DFT results

## HfNb3Se6 [R-3, #148]
DD-r2SCANH results
calculated band gap: 1.01 eV